Calculated properties

Within PBE+D3(BJ), the (100) surface of CsKH2F4 [I422] (11.9 Å film) (remark: doubtful: the cells may differ in a second way, such as a distortion that only some of them made, so their differences needn't come from the stated change) is found to have an ionization potential (IP) of 7.49 eV. Within PET-MAD-S 1.6 (machine-learned potential), the point defect Ca_La in LaPd2Sb2 [P4/nmm] (1-in-6 replacement) is found to have a substitution energy of 0.97 eV.